{"compound": "SnNa2Cl5F", "space_group": "Cm, no. 8", "method": "r2SCAN meta-GGA", "mean distance from F to its nearest neighbour [Å]": 2.032, "mean distance from Cl to its nearest neighbour [Å]": 2.442}
{"compound": "GaTlCl2F4", "space_group": "C2/m, no. 12", "method": "r2SCAN meta-GGA", "mean distance from F to its nearest neighbour [Å]": 1.861, "mean distance from Cl to its nearest neighbour [Å]": 2.403}
{"compound": "Zn2SrCl5F", "space_group": "Cm, no. 8", "method": "r2SCAN meta-GGA", "mean distance from F to its nearest neighbour [Å]": 1.994, "mean distance from Cl to its nearest neighbour [Å]": 2.218}
{"compound": "Zn2SrCl2F4", "space_group": "Cm, no. 8", "method": "r2SCAN meta-GGA", "mean distance from F to its nearest neighbour [Å]": 1.999, "mean distance from Cl to its nearest neighbour [Å]": 2.306}